DFT results

HSE06 ΔSCF on r²SCAN geometries predicts that the (Al_Si–O_i) defect complex in diamond cubic Si (charge +1, atom: Si with 1 O at 1.81 Å and 3 Si at 2.33 to 2.48 Å, 1.8 Å from the defect) (remark: such values missed their lab check; one k-point can split like atoms by about 0.3 eV; the frozen core may make Si's shifts 10 to 20% too large) has a Si 2p binding energy shift with respect to the pristine bulk of 1.68 eV.